First-principles data

Crystal	Case	Theory	P–O(leaving group) Wiberg bond index	IAO charge on the central P atom [e]	IAO charge on the leaving O [e]
third transition state in the aqueous cleavage of the P-O bond of PO(OH)2-OSi(OH)3 (a cluster model of phosphosilicate glass) by water	3 further explicit waters, in pure water, associative path; at this point: P-O breaks and H transfer	ωB97M-V/SMD//B3LYP-D4	0.25	2.25	-1.06